With r²SCAN, we obtain for Cu at the (10-13)[1-210] symmetric tilt grain boundary in hcp Ru (most stable site, one solute atom per 0.67 nm²) a solute-to-nearest-Ru distance for the Cu solute of 2.50 angstrom, a Bader partial charge of the Cu impurity atom of 0.05 e and an atomic volume of the Cu solute (Voronoi) of 14.0 Å^3.